crystal & system & theory & remark & initial-state O 1s binding-energy shift (relative to its element's mean in the defect-free film) [eV] & initial-state O 1s binding-energy shift (relative to the same atom without the defect) [eV] \\
\hline
amorphous InGaZnO4 of low density (5.53 g/cm³) & O atom (bonded to 1 In and 2 Ga; 2.67 Å from the defect) at an O vacancy holding one H (charge -1; as H on metal; the missing O was bonded to 2 In, 1 Ga and 1 Zn; nearest metals Zn at 1.6 Å, In at 2.0 Å, In at 2.7 Å, Ga at 3.3 Å and Zn at 3.4 Å) & r²SCAN & not checked against measurements; a learned potential made the glass; metals trap two of the electrons, and in HSE06 such forms are almost never as stable as charge +1; includes a lasting rearrangement of the glass; without the cell's charged background, about 0.2 eV higher per unit of positive charge; with the core hole its sign may differ & 0.26 & -0.12 \\
a-InGaZnO (In:Ga:Zn = 4:2:3) & O atom (neighbours Ga at 1.94 Å (which has 5 O), Zn at 1.96 Å (4 O), In at 2.21 Å (6 O), In at 2.25 Å (5 O); 2.45 Å from the defect) at an O vacancy (charge 0; the missing O was bonded to 3 In and 1 Zn; nearest metals In at 1.9 Å, In at 2.2 Å, Zn at 2.3 Å, In at 2.3 Å and Zn at 3.2 Å) & r²SCAN & not checked against measurements; a learned potential made the glass; it may ionize in a larger cell; with the core hole its sign may differ & 0.08 & 0.50 \\
amorphous In-Ga oxide (In:Ga = 1:1) & O atom (bonded to 1 In and 2 Ga; 3.06 Å from the defect) at interstitial H (charge -1; as H on metal; nearest metals In at 1.8 Å, Ga at 2.7 Å, In at 2.8 Å, Ga at 2.9 Å and Ga at 3.1 Å) & r²SCAN & not checked against measurements; a learned potential made the glass; usually not the lowest form at this charge; without the cell's charged background, about 0.2 eV higher per unit of positive charge; with the core hole its sign may differ & 0.32 & 0.15 \\
a-InGaZnO (In:Ga:Zn = 2:1:1) & O atom (bonded to 1 In, 1 Ga and 1 Zn; to 1 In, 1 Ga and 2 Zn without the defect; 1.82 Å from the defect) at an O vacancy (charge +2; the missing O was bonded to 2 In and 2 Zn; nearest metals Zn at 2.2 Å, Zn at 2.4 Å, In at 2.5 Å, In at 2.7 Å and Ga at 2.9 Å) & r²SCAN & not checked against measurements; a learned potential made the glass; includes a lasting rearrangement of the glass; without the cell's charged background, about 0.2 eV higher per unit of positive charge; with the core hole its sign may differ & -0.03 & 0.17 \\
a-InGaZnO (In:Ga:Zn = 3:1:2) & O atom (bonded to 1 In, 1 Ga and 1 Zn; 3.04 Å from the defect) at an O vacancy (charge 0; the missing O was bonded to 2 In, 1 Ga and 1 Zn; nearest metals In at 1.5 Å, In at 1.7 Å, Ga at 2.3 Å, Zn at 2.9 Å and Ga at 3.4 Å) & r²SCAN & not checked against measurements; a learned potential made the glass; includes a lasting rearrangement of the glass; with the core hole its sign may differ & 0.00 & 0.04 \\
a-InGaZnO (In:Ga:Zn = 1:4:1) & O atom (bonded to 3 Ga; 3.16 Å from the defect) at an O vacancy holding two H (charge 0; as two H on metals; the missing O was bonded to 1 In and 2 Ga; nearest metals Ga at 2.1 Å, Ga at 2.4 Å, In at 2.5 Å, Ga at 2.9 Å and Ga at 3.3 Å) & r²SCAN & not checked against measurements; a learned potential made the glass; with the core hole its sign may differ & -0.30 & 0.05 \\
a-InGaZnO (In:Ga:Zn = 5:1:6) & O atom (bonded to 2 In, 1 Ga and 1 Zn; 2.69 Å from the defect) at an O vacancy (charge 0; the missing O was bonded to 2 In, 1 Ga and 1 Zn; nearest metals Ga at 1.6 Å, In at 1.8 Å, Zn at 2.3 Å, In at 2.7 Å and In at 3.5 Å) & r²SCAN & not checked against measurements; a learned potential made the glass; with the core hole its sign may differ & 0.19 & 0.04 \\
a-InGaZnO (In:Ga:Zn = 10:1:1) & O atom (bonded to 2 In, 1 Ga and 1 Zn; 3.94 Å from the defect) at interstitial H (charge -1; as H on metal; nearest metals In at 1.8 Å, In at 1.9 Å, Ga at 3.1 Å, Ga at 3.3 Å and In at 3.3 Å) & r²SCAN & not checked against measurements; a learned potential made the glass; usually not the lowest form at this charge; includes a lasting rearrangement of the glass; without the cell's charged background, about 0.2 eV higher per unit of positive charge; with the core hole its sign may differ & -0.25 & 0.04 \\
amorphous In$_2$O$_3$ (a-In$_2$O$_3$) & O atom (bonded to 4 In; 3.16 Å from the defect) at an O vacancy holding one H (charge +1; as H on metal; the missing O was bonded to 3 In; nearest metals In at 1.9 Å, In at 2.0 Å, In at 2.9 Å, In at 3.6 Å and In at 3.7 Å) & r²SCAN & not checked against measurements; a learned potential made the glass; without the cell's charged background, about 0.2 eV higher per unit of positive charge; with the core hole its sign may differ & 0.06 & 0.10 \\
non-crystalline In-Ga oxide of metal composition In:Ga = 3:1 & O atom (bonded to 4 In; 2.69 Å from the defect) at interstitial H (charge +1; as a hydroxyl; nearest metals In at 2.5 Å, In at 2.7 Å, In at 2.7 Å, In at 2.9 Å and In at 3.2 Å) & r²SCAN & not checked against measurements; a learned potential made the glass; without the cell's charged background, about 0.2 eV higher per unit of positive charge; with the core hole its sign may differ & -0.02 & 0.05 \\
non-crystalline In-Zn oxide of metal composition In:Zn = 1:1 & O atom (bonded to 3 In and 1 Zn; 3.42 Å from the defect) at interstitial H (charge -1; as a hydroxyl; nearest metals Zn at 2.4 Å, Zn at 2.5 Å, In at 2.5 Å, In at 2.6 Å and In at 2.7 Å) & r²SCAN & not checked against measurements; a learned potential made the glass; it may ionize in a larger cell; metals trap two of the electrons, and in HSE06 such forms are almost never as stable as charge +1; includes a lasting rearrangement of the glass; without the cell's charged background, about 0.2 eV higher per unit of positive charge; with the core hole its sign may differ & -0.38 & -0.97 \\
a-InGaZnO (In:Ga:Zn = 1:2:1) & O atom (bonded to 2 Ga and 1 Zn; 3.74 Å from the defect) at interstitial H (charge -1; as a hydroxyl; nearest metals Zn at 2.3 Å, Zn at 2.4 Å, Ga at 2.5 Å, In at 2.7 Å and In at 3.0 Å) & r²SCAN & not checked against measurements; a learned potential made the glass; metals trap two of the electrons, and in HSE06 such forms are almost never as stable as charge +1; without the cell's charged background, about 0.2 eV higher per unit of positive charge; with the core hole its sign may differ & 0.18 & -0.05 \\
non-crystalline In-Ga oxide of metal composition In:Ga = 1:2 & O atom (bonded to 1 In and 2 Ga; 3.46 Å from the defect) at an O vacancy holding one H (charge +1; as H on metal; the missing O was bonded to 1 In and 3 Ga; nearest metals Ga at 2.1 Å, Ga at 2.1 Å, In at 2.2 Å, Ga at 2.4 Å and Ga at 3.2 Å) & r²SCAN & not checked against measurements; a learned potential made the glass; without the cell's charged background, about 0.2 eV higher per unit of positive charge; with the core hole its sign may differ & 0.09 & 0.00 \\
amorphous In-Ga-Zn oxide (In:Ga:Zn = 3:1:1) & O atom (neighbours Ga at 1.86 Å (which has 4 O), In at 2.12 Å (5 O), In at 2.37 Å (6 O); 2.2 Å from the defect) at an O vacancy (charge +2; the missing O was bonded to 2 In and 1 Ga; nearest metals Ga at 1.9 Å, In at 2.2 Å, In at 2.2 Å, In at 3.4 Å and In at 3.8 Å) & r²SCAN & not checked against measurements; a learned potential made the glass; includes a lasting rearrangement of the glass; without the cell's charged background, about 0.2 eV higher per unit of positive charge; with the core hole its sign may differ & 0.26 & 0.66 \\
amorphous In-Zn oxide (In:Zn = 1:2) & O atom (bonded to 3 In and 1 Zn; 2.37 Å from the defect) at an O vacancy holding two H (charge 0; as two H on metals; the missing O was bonded to 4 In; nearest metals In at 2.3 Å, In at 2.6 Å, In at 2.6 Å, In at 2.8 Å and Zn at 3.0 Å) & r²SCAN & not checked against measurements; a learned potential made the glass; with the core hole its sign may differ & 0.21 & 0.41 \\
non-crystalline Ga-Zn oxide of metal composition Ga:Zn = 1:1 & O atom (bonded to 2 Ga and 1 Zn; 2.88 Å from the defect) at an O vacancy holding one H (charge -1; as H on metal; the missing O was bonded to 2 Ga and 2 Zn; nearest metals Ga at 1.5 Å, Ga at 1.6 Å, Zn at 1.9 Å, Zn at 2.4 Å and Zn at 2.9 Å) & r²SCAN & not checked against measurements; a learned potential made the glass; metals trap two of the electrons, and in HSE06 such forms are almost never as stable as charge +1; without the cell's charged background, about 0.2 eV higher per unit of positive charge; with the core hole its sign may differ & -0.20 & -0.20 \\
a-InGaZnO (In:Ga:Zn = 1:1:4) & O atom (bonded to 1 In and 3 Zn; 3.50 Å from the defect) at an O vacancy (charge 0; the missing O was bonded to 4 Zn; nearest metals Zn at 1.7 Å, Zn at 1.8 Å, Zn at 2.0 Å, Zn at 2.1 Å and Zn at 2.8 Å) & r²SCAN & not checked against measurements; a learned potential made the glass; with the core hole its sign may differ & 0.16 & 0.05 \\